DFT results

Sc₂AuIn (space group P4/mmm, no. 123) / PET-OMat-S (machine-learned potential) / elastic tensor component C44: 50.93 GPa / Poisson's ratio (Voigt–Reuss–Hill average): 0.306 / longitudinal acoustic velocity (polycrystalline average): 4.012 km s⁻¹ / vt (polycrystal): 2.123 km s⁻¹ / θD^el: 254.8 K
In3GaAsSb3 (space group R3m) / DFT-PBEsol / elastic tensor component C44: 20.86 GPa / Poisson's ratio (Voigt–Reuss–Hill average): 0.291 / HV (empirical estimate): 3.446 GPa / longitudinal acoustic velocity (polycrystalline average): 3.707 km s⁻¹ / vt (polycrystal): 2.013 km s⁻¹ / θD^el: 211.7 K
Sr2AuP (space group Fm-3m) / DFT-PBEsol / elastic tensor component C44: 24.30 GPa / Poisson's ratio (Voigt–Reuss–Hill average): 0.249 / longitudinal acoustic velocity (polycrystalline average): 3.730 km s⁻¹ / vt (polycrystal): 2.157 km s⁻¹ / θD^el: 242.6 K
Ti₄IrAg (space group P4/mmm, no. 123) / PET-OMat-S (machine-learned potential) / elastic tensor component C44: 87.06 GPa / Poisson's ratio (Voigt–Reuss–Hill average): 0.294 / longitudinal acoustic velocity (polycrystalline average): 5.152 km s⁻¹ / vt (polycrystal): 2.783 km s⁻¹ / θD^el: 362.9 K
Rb2InBiBr6 (space group R3) / PET-MAD-S 1.6 (machine-learned potential) / elastic tensor component C44: 8.48 GPa / highest phonon frequency at q = 0 for the cell used in the calculation: 153.6 cm^-1 / Poisson's ratio (Voigt–Reuss–Hill average): 0.322 / longitudinal acoustic velocity (polycrystalline average): 2.303 km s⁻¹ / vt (polycrystal): 1.180 km s⁻¹ / θD^el: 115.3 K
Mn₃SnAs (space group P4̄m2, no. 115) / DFT-r2SCAN (remark: doubtful: the cell is unstable against strain in DFT) / elastic tensor component C44: 1.23 GPa / Poisson's ratio (Voigt–Reuss–Hill average): 0.445
Cd6S3Se2Te (space group P3m1) / DFT-PBEsol / elastic tensor component C44: 12.93 GPa / Poisson's ratio (Voigt–Reuss–Hill average): 0.370 / longitudinal acoustic velocity (polycrystalline average): 3.704 km s⁻¹ / vt (polycrystal): 1.685 km s⁻¹ / θD^el: 187.8 K
PdIn₂ (space group I4/mcm, no. 140) / SevenNet-0 (machine-learned potential) / elastic tensor component C44: 13.72 GPa / Poisson's ratio (Voigt–Reuss–Hill average): 0.413 / longitudinal acoustic velocity (polycrystalline average): 3.353 km s⁻¹ / vt (polycrystal): 1.288 km s⁻¹ / θD^el: 156.2 K
Ir₂O₃ (space group R3̄c, no. 167) / MACE-MPA-0 (machine-learned potential) / elastic tensor component C44: 63.89 GPa / Poisson's ratio (Voigt–Reuss–Hill average): 0.431 / longitudinal acoustic velocity (polycrystalline average): 5.040 km s⁻¹ / vt (polycrystal): 1.750 km s⁻¹ / θD^el: 262.3 K
MgTi₂Mo (space group P4/mmm, no. 123) / HISS / elastic tensor component C44: -3.99 GPa
YScIn2N4 (space group I-4m2) / SevenNet-l3i5 (machine-learned potential) / elastic tensor component C44: 93.80 GPa / Poisson's ratio (Voigt–Reuss–Hill average): 0.284 / longitudinal acoustic velocity (polycrystalline average): 6.489 km s⁻¹ / vt (polycrystal): 3.562 km s⁻¹ / θD^el: 500.0 K
CaLa₂YRu (space group P4/mmm, no. 123) / MACE-MPA-0 (machine-learned potential) / elastic tensor component C44: 15.16 GPa / Poisson's ratio (Voigt–Reuss–Hill average): 0.317 / longitudinal acoustic velocity (polycrystalline average): 3.865 km s⁻¹ / vt (polycrystal): 2.000 km s⁻¹ / θD^el: 203.8 K
Cd₂Al₂O₅ (space group R3m, no. 160) / MACE-MPA-0 (machine-learned potential) / elastic tensor component C44: 26.64 GPa / Poisson's ratio (Voigt–Reuss–Hill average): 0.393 / longitudinal acoustic velocity (polycrystalline average): 5.706 km s⁻¹ / vt (polycrystal): 2.397 km s⁻¹ / θD^el: 351.5 K
SrRuGa (space group P4/nmm, no. 129) / MACE-MPA-0 (machine-learned potential) / elastic tensor component C44: 17.98 GPa / Poisson's ratio (Voigt–Reuss–Hill average): 0.170 / longitudinal acoustic velocity (polycrystalline average): 2.981 km s⁻¹ / vt (polycrystal): 1.879 km s⁻¹ / θD^el: 210.8 K
LuAgSSe (space group R3̄m, no. 166) / MACE-MPA-0 (machine-learned potential) / elastic tensor component C44: 24.67 GPa / Poisson's ratio (Voigt–Reuss–Hill average): 0.410 / longitudinal acoustic velocity (polycrystalline average): 3.312 km s⁻¹ / vt (polycrystal): 1.296 km s⁻¹ / θD^el: 154.2 K
W₅MoN₆ (space group P6̄m2, no. 187) / MACE-MPA-0 (machine-learned potential) / elastic tensor component C44: 189.8 GPa / Poisson's ratio (Voigt–Reuss–Hill average): 0.308 / longitudinal acoustic velocity (polycrystalline average): 7.030 km s⁻¹ / vt (polycrystal): 3.704 km s⁻¹ / θD^el: 575.0 K
PtZn₂Cu₄ (space group I4/mmm, no. 139) / MACE-MPA-0 (machine-learned potential) / elastic tensor component C44: 61.66 GPa / Poisson's ratio (Voigt–Reuss–Hill average): 0.331 / longitudinal acoustic velocity (polycrystalline average): 4.361 km s⁻¹ / vt (polycrystal): 2.191 km s⁻¹ / θD^el: 300.2 K
ordered Ga₀.₁₂₅Al₀.₈₇₅P (space group P3m1, no. 156) / PET-OMAD-S (machine-learned potential) / elastic tensor component C44: 33.76 GPa / Poisson's ratio (Voigt–Reuss–Hill average): 0.285 / HV (empirical estimate): 6.162 GPa / longitudinal acoustic velocity (polycrystalline average): 7.270 km s⁻¹ / vt (polycrystal): 3.983 km s⁻¹ / θD^el: 483.6 K
Ga₂AlAsSb₂ (space group P3m1, no. 156) / DFT-HSE06 / elastic tensor component C44: 32.44 GPa / Poisson's ratio (Voigt–Reuss–Hill average): 0.243 / HV (empirical estimate): 5.487 GPa / longitudinal acoustic velocity (polycrystalline average): 4.646 km s⁻¹ / vt (polycrystal): 2.708 km s⁻¹ / θD^el: 297.8 K
ordered Al₀.₂₅Ga₀.₇₅P₀.₇₅Sb₀.₂₅ (space group P3m1, no. 156) / GFN1-xTB (tight binding) / elastic tensor component C44: 24.15 GPa / Poisson's ratio (Voigt–Reuss–Hill average): 0.299 / HV (empirical estimate): 4.595 GPa / longitudinal acoustic velocity (polycrystalline average): 5.168 km s⁻¹ / vt (polycrystal): 2.769 km s⁻¹ / θD^el: 321.1 K
Ga₅N₂P₂As (space group R3m, no. 160) / MACE-MPA-0 (machine-learned potential) / elastic tensor component C44: 37.86 GPa / Poisson's ratio (Voigt–Reuss–Hill average): 0.306 / HV (empirical estimate): 5.940 GPa / longitudinal acoustic velocity (polycrystalline average): 5.401 km s⁻¹ / vt (polycrystal): 2.854 km s⁻¹ / θD^el: 364.8 K
Ca₃As₂P (space group P6̄2m, no. 189) / SevenNet-0 (machine-learned potential) / elastic tensor component C44: 19.54 GPa / Poisson's ratio (Voigt–Reuss–Hill average): 0.315 / longitudinal acoustic velocity (polycrystalline average): 4.855 km s⁻¹ / vt (polycrystal): 2.522 km s⁻¹ / θD^el: 283.3 K
LiBiF6 (space group P312) / PET-MAD-S 1.6 (machine-learned potential) / elastic tensor component C44: 19.20 GPa / Poisson's ratio (Voigt–Reuss–Hill average): 0.178 / longitudinal acoustic velocity (polycrystalline average): 3.222 km s⁻¹ / vt (polycrystal): 2.016 km s⁻¹ / θD^el: 281.4 K
ordered LuTe₀.₅S₀.₅ (space group R3m, no. 160) / PET-MAD-S 1.6 (machine-learned potential) / elastic tensor component C44: 68.09 GPa / Poisson's ratio (Voigt–Reuss–Hill average): 0.246 / longitudinal acoustic velocity (polycrystalline average): 4.062 km s⁻¹ / vt (polycrystal): 2.358 km s⁻¹ / θD^el: 273.5 K